Bi3SbS6 (R-3m), temperature: 900, bands: hse06, doping: 19; Boltzmann transport with scattering in proportion to the density of states (r2SCAN's bands fitted to HSE06's, without spin-orbit coupling); Seebeck coefficient with 10¹⁹ electrons per cm³ at 900 K, with scattering in proportion to the density of states: -286 μV/K; Seebeck coefficient with 10¹⁹ holes per cm³ at 900 K, with scattering in proportion to the density of states: 395 μV/K
AgGa3Sb2Te2 (P-4m2), temperature: 900, bands: hse06, doping: 19; Boltzmann transport with scattering in proportion to the density of states (r2SCAN's bands fitted to HSE06's, with spin-orbit coupling); Seebeck coefficient with 10¹⁹ electrons per cm³ at 900 K, with scattering in proportion to the density of states: -78 μV/K; Seebeck coefficient with 10¹⁹ holes per cm³ at 900 K, with scattering in proportion to the density of states: -48 μV/K